## LiSr₃Pd [#2], (100) slab
r2SCAN results
surface energy σ: 0.37 J m⁻²

## RuIrSb4C6O6F26 [P1]
r²SCAN+rVV10 results
remark: the magnetic order is undecided
net magnetization: 0.02 Bohr magnetons per atom

## SrTb₂Se₄ [#62], (101) slab
r2SCAN results
surface energy σ: 0.65 J m⁻²

## BaPt₂O₆ [#162]
r2SCAN results
mass per unit volume: 7.50 g/cm³
ΔE vs. competing phases: 45 meV/atom
cohesive energy of the solid: 4.53 eV/atom
electronic DOS g(E_F): 0.08 per eV per atom